DFT results

An atomically thin sheet of PtSSe (biaxial strain ε∥ = +0.8%) was studied in PBEsol (remark: without LO-TO splitting), where its maximum zone-center phonon frequency (no LO-TO splitting) equals 317 cm⁻¹.

tetragonal KC [I4₁/acd, no. 142] was studied in B3LYP, where its calculated Eg (direct) equals 4.973 eV.

HfTiB2 [Pmc21] (+2% uniaxial strain along [100]) was studied in PBEsol, where its a-axis lattice constant equals 3.182 Å, its b equals 4.718 Å, its c lattice constant equals 6.256 Å, its density equals 8.768 g cm⁻³, its nearest-neighbor distance averaged over all atoms equals 2.135 Å and its shortest B–neighbor distance in the first coordination shell equals 1.867 Å.

Within LDA, trigonal MgZn₂O₃ [P3m1, no. 156] (ε_biax = +0.75% in the (0001) plane) is found to have an energy difference ΔE with respect to the unstrained lattice of 0.802 meV/atom and an average of the two in-plane principal stresses (tension taken as positive) of 1.492 GPa.

rhombohedral PbSi₄C₃Ge₂ [R3m, no. 160] (at 6 GPa) was studied in r2SCAN+rVV10, where its a-axis lattice constant equals 3.111 Å, its c lattice constant equals 51.27 Å, its density equals 5.805 g cm⁻³ and its nearest-neighbor distance averaged over all atoms equals 2.066 Å.

CdZn2Se3 [P3m1] (+1.5% uniaxial strain along [11-20], other dimensions held) was studied in PBE (remark: without LO-TO splitting), where its maximum zone-center phonon frequency (no LO-TO splitting) equals 222 cm⁻¹.

hexagonal TlGaSSe [P6̄m2, no. 187] was studied in LDA (remark: doubtful: it includes the strain energy of another functional's geometry), where its E_form equals -0.35 eV/atom.

Ti3Nb2Al3 [P63/mcm] (-1.5% biaxial strain in the (10-10) plane) was studied in PBEsol, where its volume equals 16.7 Å³/atom.